lithium orthoniobate (Li3NbO4) [I-43m, #217], P-for-O substitution (P_O) (next to 3 Li and 3 Nb), sublattice concentration 1/16 by DFT-PBEsol → total spin magnetic moment of the cell 1 μ_B, max. atomic spin moment m_s 0.297 μ_B
FFeO3Sr2 [I4mm, #107], neutral O vacancy (V_O) (next to 1 Fe), calculated in a cell of 28 atoms by r2SCAN+rVV10 → total spin magnetic moment of the cell 0.000 μ_B, max. atomic spin moment m_s 3.794 μ_B
Ga3N2P [Cm, #8], Si-for-N substitution (Si_N) (site 3 of 4), sublattice concentration 1/12 by DFT-PBEsol (remark: doubtful) → total spin magnetic moment of the cell 0.290 μ_B, max. atomic spin moment m_s 0.054 μ_B
Fe2MnRh9 [P4/mmm, #123], neutral Fe vacancy (V_Fe), calculated in a cell of 48 atoms by r2SCAN+rVV10 (remark: not the ground state; doubtful) → total spin magnetic moment of the cell 44.19 μ_B
γ-Ba4O9Ta2 [P6_3/m, #176], Ca-for-Ta substitution (Ca_Ta), sublattice concentration 1/4 by r2SCAN+D3(BJ) → total spin magnetic moment of the cell 3 μ_B, max. atomic spin moment m_s 0.938 μ_B
HfMgO6Y2 [R3, #146], neutral Y vacancy (V_Y) (site 2 of 2), calculated in a cell of 40 atoms by r2SCAN+D3(BJ)-ATM → total spin magnetic moment of the cell 3 μ_B, max. atomic spin moment m_s 0.669 μ_B
Ga4As3Sb [P1], Fe substituting for Ga (site 8 of 8), 1 in 16 by rMS-RPBEl (remark: doubtful: the moment doesn't fit the electron count, so bands are partly filled on this k-mesh) → total spin magnetic moment of the cell 3.323 μ_B, max. atomic spin moment m_s 3.160 μ_B
cubic CdO2 [Pa-3], N substituting for O, 1 in 16 by DFT-PBEsol → total spin magnetic moment of the cell 1 μ_B, max. atomic spin moment m_s 0.171 μ_B
copper germanate (CuGeO3), Li-for-Cu substitution (Li_Cu) in a sheet, sublattice concentration 1/6 by DFT-PBEsol → total spin magnetic moment of the cell 4 μ_B, max. atomic spin moment m_s 0.570 μ_B
GaIn2P3 [Pmm2, #25], neutral In on the P site (In_P) (site 1 of 4), calculated in a cell of 24 atoms by DFT-PBEsol (remark: doubtful: the moment doesn't fit the electron count, so bands are partly filled on this k-mesh) → total spin magnetic moment of the cell 0.779 μ_B, max. atomic spin moment m_s 0.122 μ_B
Br6GeMn2 [C2/m, #12], Cu-for-Mn substitution (Cu_Mn), sublattice concentration 1/8 by rVV10 (remark: doubtful: it relaxed to a cell whose proportions differ from the given one's by over 8%) → total spin magnetic moment of the cell 34 μ_B, max. atomic spin moment m_s 4.501 μ_B
coesite (silica) [C2/c, #15], vanadium-for-Si substitution (site 2 of 2), sublattice concentration 1/8 by DFT-PBEsol → total spin magnetic moment of the cell 1 μ_B, max. atomic spin moment m_s 0.752 μ_B
AsIn2P [P3m1, #156], neutral As vacancy (V_As) (site 3 of 4), calculated in a cell of 48 atoms by DFT (r2SCAN) (remark: doubtful) → total spin magnetic moment of the cell 0.971 μ_B
CoIN2O2 [Pnma, #62], S-for-N substitution (S_N) (site 1 of 2), sublattice concentration 1/16 by r2SCAN+rVV10 → total spin magnetic moment of the cell 1 μ_B, max. atomic spin moment m_s 0.163 μ_B
Cd2SeTe [Pmm2, #25], neutral Cd vacancy (V_Cd) (site 1 of 6), calculated in a cell of 24 atoms by DFT-PBEsol (remark: doubtful) → total spin magnetic moment of the cell 0.079 μ_B
Hf4S3Se5 [Pm, #6], Bi-for-Se substitution (Bi_Se) (site 2 of 5), sublattice concentration 1/10 by mBEEF (remark: doubtful) → total spin magnetic moment of the cell 0.113 μ_B, max. atomic spin moment m_s 0.031 μ_B
W2Mo3S6Se4 [Cm], neutral W vacancy (next to 3 S and 3 Se), 30-atom cell by HSE06+D3(BJ) (remark: doubtful) → total spin magnetic moment of the cell 0.000 μ_B
TiN3Cl3 [P-1], O substituting for Cl (site 3 of 3), 16.7% O by rVV10 → total spin magnetic moment of the cell 1 μ_B, max. atomic spin moment m_s 0.213 μ_B
Ba3Fe2O9Zr [P-3m1, #164], Ca-for-Ba substitution (Ca_Ba) (site 2 of 2), sublattice concentration 1/9 by r2SCAN+rVV10 → total spin magnetic moment of the cell 24 μ_B
Al2CdO6Sn [R3, #146], Tl-for-Cd substitution (Tl_Cd), sublattice concentration 1/7 by DFT (LDA) (remark: doubtful: the moment doesn't fit the electron count, so bands are partly filled on this k-mesh) → total spin magnetic moment of the cell 0.749 μ_B, max. atomic spin moment m_s 0.362 μ_B
Al2As3In [Cc, #9], Ti-for-Al substitution (Ti_Al) (site 1 of 2), sublattice concentration 1/12 by TASK → total spin magnetic moment of the cell 1 μ_B, max. atomic spin moment m_s 0.998 μ_B
Br4KNaTl2 [P2/m, #10], Pb-for-Tl substitution (Pb_Tl) (site 1 of 2), sublattice concentration 1/8 by TASK → total spin magnetic moment of the cell 0.986 μ_B, max. atomic spin moment m_s 0.308 μ_B
BiCl6Cu2K [R-3, #148], neutral Bi vacancy (V_Bi), calculated in a cell of 40 atoms by PBEsol+D3 → total spin magnetic moment of the cell 3 μ_B, max. atomic spin moment m_s 0.313 μ_B
Br4Cl2NiRb2 [I4/mmm, #139], Co-for-Ni substitution (Co_Ni), sublattice concentration 1/4 by DFT (r2SCAN) (remark: doubtful) → total spin magnetic moment of the cell 1.025 μ_B, max. atomic spin moment m_s 1.097 μ_B